Al2MoTi3 (I4/mmm) | r²SCAN | theoretical bandgap: 0.0 eV
AlAuLu (P-62m) | r²SCAN | modulus of rigidity (G): 49 GPa | tensile modulus: 128 GPa
PdCl3 (Immm) | r2SCAN+rVV10 | formation energy from the elements: -0.6 eV atom⁻¹
Ga4SiTe4 (I-4) | HSE | theoretical min. direct gap: 1.93 eV
BiCuOS (P4/nmm) | HSE | theoretical bandgap: 1.5 eV; vs observed: optical gap 1.1 eV (powder, 298 K, approximate, optical absorption spectroscopy)
Sr2MnWO6 (R-3) | r²SCAN | net magnetic moment μ: 0.0 μB/atom
FeNaSiF7 (Imma) | r²SCAN | formation energy from the elements: -3.1 eV atom⁻¹
Fe5LiO8 (R-3m) | r2SCAN+U | formation energy from the elements: -1.8 eV atom⁻¹
PtKCsTe2 (Cmcm) | optB86b-vdW | net magnetic moment μ: 0.0 μB/atom
MgYbSi (P-62m) | r²SCAN | formation energy from the elements: -0.5 eV atom⁻¹
CsBF4 (Pnma) | HSE | theoretical bandgap: 10.1 eV
CoCd4I10 (I-4) | r2SCAN+U (remark: the magnetic order is undecided) | net magnetic moment μ: 0.2 μB/atom
ZnGdCsTe3 (Cmcm) | HSE | theoretical min. direct gap: 1.98 eV | volumetric mass density: 5.41 g/cm^3; vs observed: band gap 2.12 eV (orthorhombic, approximate), density 5.679 g/cm³ (orthorhombic, 153 K, calculated from X-ray cell)
BiLu2O2 (P-3m1) | HSE | net magnetic moment μ: 0.0 μB/atom
MnO (P4_2/mnm) | GGA-PBE | net magnetic moment μ: 0.0 μB/atom
SnBa5Br6 (C2/m) | r2SCAN+rVV10 (remark: the crystal is unstable) | reaction energy for loss of bromine as a solid: 3.65 eV per Br atom